Calculations on orthorhombic lanthanum gadolinium oxide (Pnma) with r²SCAN yield a C11 of 251 GPa, a C12 of 101 GPa, a C13 of 103 GPa, a C22 of 170 GPa, a C23 of 102 GPa and a C33 of 228 GPa.
With r²SCAN, we obtain for orthorhombic NiTa2As (Amm2) a mean atomic volume of 15 Å³ per atom.